Calculated properties

DFT-HSE06 gives BAl3P3Sb [Pmm2] (remark: doubtful: it includes the strain energy of another functional's geometry) a formation energy of -0.25 eV/atom.
PET-OMat-S+D3(BJ) (machine-learned potential) predicts that rhombohedral Cu2TeI6 [R-3] has a formation energy of -0.38 eV/atom.
SCAN+rVV10 predicts that tetragonal ordered CaMgSn0.75Ge0.25 [I4mm] (remark: doubtful: it includes the strain energy of another functional's geometry) has a formation energy of -0.61 eV/atom.
DFT-r2SCAN gives cubic ordered Mg2Si0.5Ge0.5O4 [F-43m] a formation energy of -2.85 eV/atom.
DFT-HSE06 predicts that tetragonal ordered RbLiS0.5Se0.5 [P4mm] has a formation energy of -1.29 eV/atom.
DFT-PBEsol gives hexagonal Ni6AgSb [P-6m2] a formation energy of 0.00 eV/atom.
r2SCAN+SOC gives rhombohedral MoB3 (molybdenum triboride) [R-3m] a formation energy of -0.33 eV/atom.
DFT-HSE06 gives monoclinic CdAlSiN3 [P21] a formation energy of -0.91 eV/atom.
DFT (LDA) gives tetragonal NaAlS2 [P-4m2] a formation energy of -1.30 eV/atom.
DFT-HSE06 predicts that monoclinic Cu2CdSnS2Te2 [C2] has a formation energy of -0.42 eV/atom.
AM05 predicts that hexagonal HfMoSi [P-62m] has a formation energy of -0.70 eV/atom.
PET-OMat-S (machine-learned potential) gives orthorhombic ReNbB2 [Amm2] a formation energy of -0.44 eV/atom.
DFT-r2SCAN predicts that rhombohedral ordered In0.2Al0.8As0.8Sb0.2 [R3m] has a formation energy of -0.48 eV/atom.
PET-OMat-S (machine-learned potential) gives tetragonal Sn2CuIn [P4/mmm] a formation energy of 0.18 eV/atom.
DFT-PBEsol predicts that trigonal TiMo3S5Se3 [P3m1] (remark: doubtful: it includes the strain energy of another functional's geometry) has a formation energy of -0.78 eV/atom.
r2SCAN-L predicts that cubic Lu2AgSn [Fm-3m] has a formation energy of -0.40 eV/atom.
MACE-MPA-0 (machine-learned potential) predicts that tetragonal MnNi5 [P4/mmm] (remark: not the ground state) has a formation energy of -0.01 eV/atom.
r2SCAN+SOC predicts that rhombohedral ordered Mg0.25Cd0.75Se0.25Te0.75 [R3m] (remark: doubtful: it includes the strain energy of another functional's geometry) has a formation energy of -0.75 eV/atom.
MACE-MPA-0 (machine-learned potential) gives rhombohedral ordered InP0.2Sb0.8 [R3m] a formation energy of -0.11 eV/atom.
TM predicts that monoclinic Re3Al2Si4 [C2] (remark: doubtful: it includes the strain energy of another functional's geometry) has a formation energy of -0.46 eV/atom.
optB88-vdW gives orthorhombic Ta2Pd [Fmmm] a formation energy of -0.24 eV/atom.
SCAN+rVV10 predicts that tetragonal HfZrPdZn [P4mm] (remark: doubtful: it includes the strain energy of another functional's geometry) has a formation energy of -0.50 eV/atom.
DFT-r2SCAN gives orthorhombic TiNb2Sb [Ama2] a formation energy of -0.38 eV/atom.
DFT-PBEsol gives monoclinic Zn4Hg2Se2TeS3 [C2] a formation energy of -0.49 eV/atom.
rVV10 gives monoclinic PtNiTe4 [P2/m] a formation energy of -0.25 eV/atom.
DFT-r2SCAN gives tetragonal KAuC2 [P4/mmm] a formation energy of 0.06 eV/atom.
DFT-HSE06 gives monoclinic Pb6Bi3IBr2 [C2/m] a formation energy of -0.32 eV/atom.
DFT-HSE06 gives tetragonal LaAgSi [I41md] a formation energy of -0.56 eV/atom.
DFT-r2SCAN predicts that monoclinic ordered Mg0.5Hg0.5Te [C2/m] has a formation energy of -0.52 eV/atom.
PET-MAD-S 1.6 (machine-learned potential) gives W6SiAs [Pm-3] a formation energy of 0.13 eV/atom.
rSCAN gives MoAl3 [P63/mmc] a formation energy of -0.17 eV/atom.
DFT (LDA) predicts that hexagonal Ta3Sn2PbSe6 [P-62m] (remark: doubtful: it includes the strain energy of another functional's geometry) has a formation energy of -0.66 eV/atom.